First-principles data

reaction Rh(EtCp)(chd)* + O* → Rh(cyclo[CH2CHCHCHCHCH])(EtCp)* + OH* on Rh(100), chd: 1,3-cyclohexadiene by harmonic transition-state theory on RPBE//rev-vdW-DF2 (remark: an adsorbate's ring lies on the surface, and has nearly left its metal) → base-10 logarithm of the per-site reverse rate constant in s⁻¹ at 300 °C and unit coverages -14.5
reaction Sc(cyclo[CCHCHCHCH])(Me-amd)(Cp)* → Sc(Me-amd)(Cp)* + cyclo[CCHCHCHCH]* on Sc/Si-terminated ScSi(010) (axes c < a < b), Me-amd: N,N'-dimethylacetamidinate by harmonic transition-state theory on r²SCAN+rVV10//rev-vdW-DF2 (remark: the same calculation in rev-vdW-DF2 missed its lab check on barriers; the saddle is mainly another motion than the bond's breaking) → base-10 logarithm of the per-site reverse rate constant in s⁻¹ at 300 °C and unit coverages 9.7